Calculated properties

Crystal	Symmetry	Functional	Remark	Highest-frequency Γ mode without LO–TO splitting [cm^-1]
Ba$_{2}$ZrTiO$_{6}$	Fm-3m, #225	PBEsol	without LO-TO splitting	779